First-principles data

MnBeSe2 (P-4m2) / HSE06 hybrid DFT (remark: doubtful: the cell and its end members may not have kept one structure) / energy of mixing from BeSe and MnSe in the F-43m structure: 63.14 meV/atom